Q: What does r²SCAN+rVV10 give for SnIn2I8 [C2/m]?
A: The electrons per atom (filled shells, I 5p) is 5.2 and the band centre from the valence band top (filled shells, I 5p) is -1.85 eV.

Q: What does r²SCAN+rVV10 give for Mo6CuSe6 [C2/m]?
A: The electrons per atom (filled shells, Cu 3d) is 9.7, the band centre from the Fermi level (filled shells, Cu 3d) is -1.95 eV, the electrons per atom (filled shells, Mo 4d) is 5.1, the band centre from the Fermi level (filled shells, Mo 4d) is -2.33 eV, the electrons per atom (filled shells, Se 4p) is 4.4 and the band centre from the Fermi level (filled shells, Se 4p) is -3.14 eV.

Q: What does r²SCAN+rVV10 give for UHg3F6 [P-31m]?
A: The electrons per atom (filled shells, F 2p) is 5.4 and the band centre from the Fermi level (filled shells, F 2p) is -5.08 eV.

Q: What does r2SCAN give for Y5CSe4 [I4/m]?
A: The electrons per atom (filled shells, Y 4d) is 2.1, the electrons per atom (filled shells, C 2p) is 3.4, the band centre from the Fermi level (filled shells, C 2p) is -2.55 eV, the electrons per atom (filled shells, Se 4p) is 4.6 and the band centre from the Fermi level (filled shells, Se 4p) is -4.99 eV.